First-principles data

| formula | symmetry | functional | remark | result |
|---|---|---|---|---|
| β-Si3N4 | - | rev-vdW-DF2 | not checked against measurements; has imaginary modes | Gf at 200 °C vs. solid Si and N2 gas at 1 bar (harmonic) -0.899 eV atom⁻¹; Gf at 300 °C vs. solid Si and N2 gas at 1 bar (harmonic) -0.843 eV atom⁻¹; Gf at 400 °C vs. solid Si and N2 gas at 1 bar (harmonic) -0.787 eV atom⁻¹ |
| Mo2C | Pbcn | r2SCAN+rVV10//rev-vdW-DF2 | not checked against measurements | Gibbs free energy of formation at 200 °C (harmonic approximation) -0.168 eV atom⁻¹; Gibbs free energy of formation at 300 °C (harmonic approximation) -0.169 eV atom⁻¹; Gibbs free energy of formation at 400 °C (harmonic approximation) -0.170 eV atom⁻¹ |
| RuZn3 | I4/mmm | RPBE//rev-vdW-DF2 | not checked against measurements | Gibbs free energy of formation at 200 °C (harmonic approximation) -0.095 eV atom⁻¹; Gibbs free energy of formation at 300 °C (harmonic approximation) -0.091 eV atom⁻¹; Gibbs free energy of formation at 400 °C (harmonic approximation) -0.086 eV atom⁻¹ |
| CoI2 | C2/m | r2SCAN+rVV10//rev-vdW-DF2 | not checked against measurements; open d shells are described poorly without a U | Gf at 200 °C vs. solid Co and I2 gas at 1 bar (harmonic) -0.212 eV atom⁻¹; Gf at 300 °C vs. solid Co and I2 gas at 1 bar (harmonic) -0.162 eV atom⁻¹; Gf at 400 °C vs. solid Co and I2 gas at 1 bar (harmonic) -0.112 eV atom⁻¹ |
| Ni5P2 | P63cm | optB88-vdW//rev-vdW-DF2 | not checked against measurements; has imaginary modes | free energy of formation from the elements (solid Ni + black phosphorus) at 200 °C, harmonic approximation -0.414 eV atom⁻¹; free energy of formation from the elements (solid Ni + black phosphorus) at 300 °C, harmonic approximation -0.416 eV atom⁻¹; free energy of formation from the elements (solid Ni + black phosphorus) at 400 °C, harmonic approximation -0.419 eV atom⁻¹ |
| arsenopyrite-type RhP2 | P21/c | rev-vdW-DF2 | not checked against measurements | free energy of formation from the elements (solid Rh + black phosphorus) at 200 °C, harmonic approximation -0.651 eV atom⁻¹; free energy of formation from the elements (solid Rh + black phosphorus) at 300 °C, harmonic approximation -0.645 eV atom⁻¹; free energy of formation from the elements (solid Rh + black phosphorus) at 400 °C, harmonic approximation -0.638 eV atom⁻¹ |
| beta-Mo2N | - | rev-vdW-DF2 | not checked against measurements; has imaginary modes | Gf at 200 °C vs. solid Mo and N2 gas at 1 bar (harmonic) -0.258 eV atom⁻¹; Gf at 300 °C vs. solid Mo and N2 gas at 1 bar (harmonic) -0.232 eV atom⁻¹; Gf at 400 °C vs. solid Mo and N2 gas at 1 bar (harmonic) -0.207 eV atom⁻¹ |
| CuO | P42/mmc | r2SCAN+rVV10//rev-vdW-DF2 | not checked against measurements; open d shells are described poorly without a U | Gf at 200 °C vs. solid Cu and O2 gas at 1 bar (harmonic) -0.576 eV atom⁻¹; Gf at 300 °C vs. solid Cu and O2 gas at 1 bar (harmonic) -0.531 eV atom⁻¹; Gf at 400 °C vs. solid Cu and O2 gas at 1 bar (harmonic) -0.487 eV atom⁻¹ |
| HfBr3 | P63/mcm | r2SCAN+rVV10//rev-vdW-DF2 | not checked against measurements; has imaginary modes; open d shells are described poorly without a U | Gf at 200 °C vs. solid Hf and Br2 gas at 1 bar (harmonic) -1.417 eV atom⁻¹; Gf at 300 °C vs. solid Hf and Br2 gas at 1 bar (harmonic) -1.359 eV atom⁻¹; Gf at 400 °C vs. solid Hf and Br2 gas at 1 bar (harmonic) -1.302 eV atom⁻¹ |
| HfCl3 | P63/mcm | optB88-vdW//rev-vdW-DF2 | not checked against measurements; has imaginary modes; open d shells are described poorly without a U | Gf at 200 °C vs. solid Hf and Cl2 gas at 1 bar (harmonic) -1.630 eV atom⁻¹; Gf at 300 °C vs. solid Hf and Cl2 gas at 1 bar (harmonic) -1.573 eV atom⁻¹; Gf at 400 °C vs. solid Hf and Cl2 gas at 1 bar (harmonic) -1.516 eV atom⁻¹ |
| CuP2 | P21/c | RPBE//rev-vdW-DF2 | not checked against measurements | free energy of formation from the elements (solid Cu + black phosphorus) at 200 °C, harmonic approximation -0.136 eV atom⁻¹; free energy of formation from the elements (solid Cu + black phosphorus) at 300 °C, harmonic approximation -0.135 eV atom⁻¹; free energy of formation from the elements (solid Cu + black phosphorus) at 400 °C, harmonic approximation -0.135 eV atom⁻¹ |
| Ti3B4 | Immm | optB88-vdW//rev-vdW-DF2 | not checked against measurements | Gibbs free energy of formation at 200 °C (harmonic approximation) -0.915 eV atom⁻¹; Gibbs free energy of formation at 300 °C (harmonic approximation) -0.911 eV atom⁻¹; Gibbs free energy of formation at 400 °C (harmonic approximation) -0.906 eV atom⁻¹ |
| cubic RuO4 | - | rev-vdW-DF2 | not checked against measurements | Gf at 200 °C vs. solid Ru and O2 gas at 1 bar (harmonic) -0.433 eV atom⁻¹; Gf at 300 °C vs. solid Ru and O2 gas at 1 bar (harmonic) -0.372 eV atom⁻¹; Gf at 400 °C vs. solid Ru and O2 gas at 1 bar (harmonic) -0.312 eV atom⁻¹ |
| Co5B16 | Pmma | RPBE//rev-vdW-DF2 | not checked against measurements | Gibbs free energy of formation at 200 °C (harmonic approximation) -0.153 eV atom⁻¹; Gibbs free energy of formation at 300 °C (harmonic approximation) -0.154 eV atom⁻¹; Gibbs free energy of formation at 400 °C (harmonic approximation) -0.156 eV atom⁻¹ |
| Cu2P7 | C2/m | RPBE//rev-vdW-DF2 | not checked against measurements | free energy of formation from the elements (solid Cu + black phosphorus) at 200 °C, harmonic approximation -0.130 eV atom⁻¹; free energy of formation from the elements (solid Cu + black phosphorus) at 300 °C, harmonic approximation -0.128 eV atom⁻¹; free energy of formation from the elements (solid Cu + black phosphorus) at 400 °C, harmonic approximation -0.126 eV atom⁻¹ |
| γ′-Ni4N | - | rev-vdW-DF2 | not checked against measurements | Gf at 200 °C vs. solid Ni and N2 gas at 1 bar (harmonic) 0.103 eV atom⁻¹; Gf at 300 °C vs. solid Ni and N2 gas at 1 bar (harmonic) 0.113 eV atom⁻¹; Gf at 400 °C vs. solid Ni and N2 gas at 1 bar (harmonic) 0.122 eV atom⁻¹ |
| V4Zn5 | I4/mmm | r2SCAN+rVV10//rev-vdW-DF2 | not checked against measurements | Gibbs free energy of formation at 200 °C (harmonic approximation) -0.056 eV atom⁻¹; Gibbs free energy of formation at 300 °C (harmonic approximation) -0.050 eV atom⁻¹; Gibbs free energy of formation at 400 °C (harmonic approximation) -0.044 eV atom⁻¹ |
| ZnI2 | I41/acd | rev-vdW-DF2 | not checked against measurements | Gf at 200 °C vs. solid Zn and I2 gas at 1 bar (harmonic) -0.585 eV atom⁻¹; Gf at 300 °C vs. solid Zn and I2 gas at 1 bar (harmonic) -0.534 eV atom⁻¹; Gf at 400 °C vs. solid Zn and I2 gas at 1 bar (harmonic) -0.484 eV atom⁻¹ |
| Ti7Br16 | Pnnm | optB88-vdW//rev-vdW-DF2 | not checked against measurements; has imaginary modes; open d shells are described poorly without a U | Gf at 200 °C vs. solid Ti and Br2 gas at 1 bar (harmonic) -1.203 eV atom⁻¹; Gf at 300 °C vs. solid Ti and Br2 gas at 1 bar (harmonic) -1.146 eV atom⁻¹; Gf at 400 °C vs. solid Ti and Br2 gas at 1 bar (harmonic) -1.089 eV atom⁻¹ |
| Sc2Al | P63/mmc | rev-vdW-DF2 | not checked against measurements | Gibbs free energy of formation at 200 °C (harmonic approximation) -0.362 eV atom⁻¹; Gibbs free energy of formation at 300 °C (harmonic approximation) -0.360 eV atom⁻¹; Gibbs free energy of formation at 400 °C (harmonic approximation) -0.359 eV atom⁻¹ |
| Pt2Si3 | P63/mmc | rev-vdW-DF2 | not checked against measurements; has imaginary modes | Gibbs free energy of formation at 200 °C (harmonic approximation) -0.500 eV atom⁻¹; Gibbs free energy of formation at 300 °C (harmonic approximation) -0.504 eV atom⁻¹; Gibbs free energy of formation at 400 °C (harmonic approximation) -0.508 eV atom⁻¹ |
| PtF4 | Fdd2 | RPBE//rev-vdW-DF2 | not checked against measurements; has imaginary modes | Gf at 200 °C vs. solid Pt and F2 gas at 1 bar (harmonic) -0.811 eV atom⁻¹; Gf at 300 °C vs. solid Pt and F2 gas at 1 bar (harmonic) -0.746 eV atom⁻¹; Gf at 400 °C vs. solid Pt and F2 gas at 1 bar (harmonic) -0.682 eV atom⁻¹ |
| orthorhombic PtF6 | Pnma | r2SCAN+rVV10//rev-vdW-DF2 | not checked against measurements; open d shells are described poorly without a U | Gf at 200 °C vs. solid Pt and F2 gas at 1 bar (harmonic) -0.918 eV atom⁻¹; Gf at 300 °C vs. solid Pt and F2 gas at 1 bar (harmonic) -0.855 eV atom⁻¹; Gf at 400 °C vs. solid Pt and F2 gas at 1 bar (harmonic) -0.792 eV atom⁻¹ |
| pyrite-type PtP2 | - | RPBE//rev-vdW-DF2 | not checked against measurements | free energy of formation from the elements (solid Pt + black phosphorus) at 200 °C, harmonic approximation -0.652 eV atom⁻¹; free energy of formation from the elements (solid Pt + black phosphorus) at 300 °C, harmonic approximation -0.643 eV atom⁻¹; free energy of formation from the elements (solid Pt + black phosphorus) at 400 °C, harmonic approximation -0.634 eV atom⁻¹ |
| WOF4 | I4 | r2SCAN+rVV10//rev-vdW-DF2 | not checked against measurements; has imaginary modes | Gibbs free energy of formation at 200 °C in the harmonic approximation, from solid W, O2 gas at 1 bar and F2 gas at 1 bar -2.479 eV atom⁻¹; Gibbs free energy of formation at 300 °C in the harmonic approximation, from solid W, O2 gas at 1 bar and F2 gas at 1 bar -2.415 eV atom⁻¹; Gibbs free energy of formation at 400 °C in the harmonic approximation, from solid W, O2 gas at 1 bar and F2 gas at 1 bar -2.351 eV atom⁻¹ |
| PdBr2 | C2/c | r2SCAN+rVV10//rev-vdW-DF2 | not checked against measurements; counts from a falsely ferromagnetic state of an element; has imaginary modes | Gf at 200 °C vs. solid Pd and Br2 gas at 1 bar (harmonic) -0.325 eV atom⁻¹; Gf at 300 °C vs. solid Pd and Br2 gas at 1 bar (harmonic) -0.274 eV atom⁻¹; Gf at 400 °C vs. solid Pd and Br2 gas at 1 bar (harmonic) -0.224 eV atom⁻¹ |
| Pt3O4 | Pm-3n | r2SCAN+rVV10//rev-vdW-DF2 | not checked against measurements; open d shells are described poorly without a U | Gf at 200 °C vs. solid Pt and O2 gas at 1 bar (harmonic) -0.311 eV atom⁻¹; Gf at 300 °C vs. solid Pt and O2 gas at 1 bar (harmonic) -0.258 eV atom⁻¹; Gf at 400 °C vs. solid Pt and O2 gas at 1 bar (harmonic) -0.205 eV atom⁻¹ |
| V2P | Pnma | rev-vdW-DF2 | not checked against measurements | free energy of formation from the elements (solid V + black phosphorus) at 200 °C, harmonic approximation -0.767 eV atom⁻¹; free energy of formation from the elements (solid V + black phosphorus) at 300 °C, harmonic approximation -0.760 eV atom⁻¹; free energy of formation from the elements (solid V + black phosphorus) at 400 °C, harmonic approximation -0.753 eV atom⁻¹ |
| ZnP4 | P41212 | optB88-vdW//rev-vdW-DF2 | not checked against measurements | free energy of formation from the elements (solid Zn + black phosphorus) at 200 °C, harmonic approximation -0.125 eV atom⁻¹; free energy of formation from the elements (solid Zn + black phosphorus) at 300 °C, harmonic approximation -0.125 eV atom⁻¹; free energy of formation from the elements (solid Zn + black phosphorus) at 400 °C, harmonic approximation -0.126 eV atom⁻¹ |
| tetragonal Ni12P5 | - | rev-vdW-DF2 | not checked against measurements; has imaginary modes | free energy of formation from the elements (solid Ni + black phosphorus) at 200 °C, harmonic approximation -0.491 eV atom⁻¹; free energy of formation from the elements (solid Ni + black phosphorus) at 300 °C, harmonic approximation -0.494 eV atom⁻¹; free energy of formation from the elements (solid Ni + black phosphorus) at 400 °C, harmonic approximation -0.498 eV atom⁻¹ |
| Mo8O23 | P2/c | r2SCAN+rVV10//rev-vdW-DF2 | not checked against measurements; its phonons are doubtful | Gf at 200 °C vs. solid Mo and O2 gas at 1 bar (harmonic) -1.779 eV atom⁻¹; Gf at 300 °C vs. solid Mo and O2 gas at 1 bar (harmonic) -1.714 eV atom⁻¹; Gf at 400 °C vs. solid Mo and O2 gas at 1 bar (harmonic) -1.650 eV atom⁻¹ |
| CuI | P63mc | rev-vdW-DF2 | not checked against measurements | Gf at 200 °C vs. solid Cu and I2 gas at 1 bar (harmonic) -0.166 eV atom⁻¹; Gf at 300 °C vs. solid Cu and I2 gas at 1 bar (harmonic) -0.135 eV atom⁻¹; Gf at 400 °C vs. solid Cu and I2 gas at 1 bar (harmonic) -0.105 eV atom⁻¹ |